* ScFeC2 (P4/nmm): DFT-PBEsol DOS within ~0.4 eV of E_F 0.512 states/eV per atom, spin polarization ratio near the Fermi energy -36.49 %, maximum local spin moment 0.886 μB
* BaPtNiAl5 (Imm2), (100)-oriented surface, 8.2 Å thin film: DFT-r2SCAN specific surface energy 1.30 J m-2
* Ga7AlTeSe7 (P3m1), neutral vacancy on the Se sublattice (V_Se) (site 6 of 7), 48-atom host supercell: r²SCAN+D3(BJ) mean outward displacement of first-shell atoms from the defect site -0.380 Å, largest host-atom relaxation distance 0.380 Å
* beta-zinc molybdenum oxide, Ag on the Zn site (Ag_Zn), sublattice concentration 1/4: DFT-HSE06 total spin magnetic moment of the cell 1 μB, maximum local spin moment 0.543 μB
* SbAsTe3 (Pnma), sheet, 2 layers: sX-LDA calculated band gap 0.81 eV
* calcium fluorotitanate (Fm-3m), (001)-oriented surface, 16.5 Å thin film: DFT-HSE06 EA 4.07 eV
* Y4PdNi (C2/c), (001)-oriented surface, 10.2 Å thin film: r²SCAN+rVV10 electron work function 3.08 eV
* TiNb5C3 (R3), neutral vacancy on the Nb sublattice (V_Nb) (site 3 of 3), 36-atom host supercell: DFT-HSE06 DOS within ~0.4 eV of E_F 0.453 states/eV per atom
* Nb5B2P (Fmmm), As substituting for P, 1 in 4: DFT-PBEsol DOS within ~0.4 eV of E_F 0.301 states/eV per atom
* CaCuBi (F-43m), (110) surface, 4.7 Å film: DFT-PBEsol specific surface energy 0.77 J m-2
* YSc2S3 (P-3m1), (11-20)-oriented surface, 7.4 Å thin film: DFT-HSE06 DOS within ~0.2 eV of E_F 0.377 states/eV per atom
* VWSn (I4/mmm): DFT-HSE06 (remark: doubtful: the cell isn't fully relaxed) DOS within ~0.4 eV of E_F 0.572 states/eV per atom